HISS gives the (11-20) face of KMnSbI6 (P312) (15.1 Å thick) a computed Eg of 3.40 eV.